Simulation summary

Q: What does r²SCAN give for cristobalite-type boron arsenate (No. 82) (at 300 K)?
A: The median phonon mean free path for heat conduction is 72 nm, the median phonon group velocity (heat-carrying modes) is 4.0 km s⁻¹ and the τ<sub>median</sub> of heat-conducting phonons is 18 ps.

Task: estimate the r2SCAN+rVV10 result for tetragonal GaBe<sub>2</sub>CuTe<sub>4</sub> (No. 121) (at 300 K).
Answer: median phonon mean free path for heat conduction 160 nm, median phonon group velocity (heat-carrying modes) 2.1 km s⁻¹ and τ<sub>median</sub> of heat-conducting phonons 69 ps